Formula; Symmetry; Case; Functional; Result
NaLaTiNbO6; F-43m; -; DFT-PBEsol; electronic DOS in a window of about ±0.2 eV centered on the Fermi energy 0.209 states/eV per atom
Ni4GeSi3; R3, #146; -; DFT-PBEsol; electronic DOS in a window of about ±0.2 eV centered on the Fermi energy 0.352 states/eV per atom
AgSn2; P6/mmm, #191; -; LAK; "electronic DOS in a window of about ±0.2 eV centered on the Fermi energy 0.382 states/eV per atom; mean carrier speed at the Fermi energy 9.773 10⁵ m/s"
MoSb2; Pnnm, #58; +0.8% equibiaxial strain in (001); DFT-PBE; electronic DOS in a window of about ±0.2 eV centered on the Fermi energy 1.019 states/eV per atom